the reaction AlCpI* → AlI* + (Cp)* on Al/Cu-terminated η2-CuAl(001) (axes b < c < a) / RPBE//rev-vdW-DF2 (remark: this method puts whole depositions too far uphill; an adsorbate has partly split) / ΔE_rxn (species adsorbed separately): 0.00 eV